First-principles data

sodium mercury germanide Na2HgGe [#194] / r2SCAN+rVV10 / net moment: 0.0 μB/atom
Ge2S4F [#3] / r2SCAN+rVV10 / net moment: 0.0 μB/atom
cadmium indium tin antimonide CdIn2SnSb4 [#17] / r2SCAN+rVV10 / net moment: 0.0 μB/atom
molybdenum manganese antimonide MoMnSb2 [#164] / r2SCAN+rVV10 / net moment: 0.5 μB/atom
indium aluminum nitride In2AlN2 [#119] / DFT (r2SCAN) / net moment: 0.0 μB/atom
Hf2Mo2N [P4/nmm] / DFT (r2SCAN) / net moment: 0.0 μB/atom
Nb3As4 [Pnma] / r2SCAN+rVV10 / net moment: 0.2 μB/atom
GeWO4 [#12] / hybrid DFT (HSE06) / net moment: 0.0 μB/atom
nickel niobium nitride NiNb3N4 [#71] / DFT (r2SCAN) / net moment: 0.0 μB/atom
copper iron rhodium oxide CuFeRh2O5 [#36] / r2SCAN+U+rVV10 (remark: the magnetic order is undecided) / net moment: 0.3 μB/atom
Ce3EuErN5 [P-1] / DFT (r2SCAN) (remark: 4f moments left out) / net moment: 0.8 μB/atom
nickel chromium oxide NiCrO3 [#161] / r2SCAN+U / net moment: 0.8 μB/atom
NiMn2O4 [Cm] / r2SCAN+U / net moment: 0.9 μB/atom; vs experiment: NiMn2O4 (phase not stated): saturation moment per atom 0.05 μB (4.2 K, cation distribution parameter y = 0.74)
manganese nickel arsenide Mn4Ni3As4 [#215] / DFT (r2SCAN) / net moment: 1.5 μB/atom
rubidium vanadium fluoride RbVF3 [#194] / DFT (r2SCAN) / net moment: 0.0 μB/atom
intermetallic FeNi2Bi [#53] / r2SCAN+rVV10 / net moment: 1.0 μB/atom